formula  symmetry  system  theory  remark  lattice contribution to the thermal conductivity parallel to a at 300 K [W/m-K]  κL along b at 300 K [W/m-K]  lattice thermal conductivity κL along c* at 300 K [W/m-K]
β-Ga2O3  C2/m  substitutional Cr on the Ga site (CrGa), Ga octahedral site, q=+1, 2 unpaired spins, no phonon scattering by free carriers, 1E20 cm-3, axes ordered b < c < a  HSE06 (partly with r²SCAN force constants) + T-matrix and Boltzmann transport  the same calculation in r2SCAN missed its lab check on dopants that give free carriers; the defect's scattering is probably a little low; leaves out scattering by the defect's spin or reorientation; the change in the bonds probably reaches beyond the atoms calculated  10.8  16.9  14.5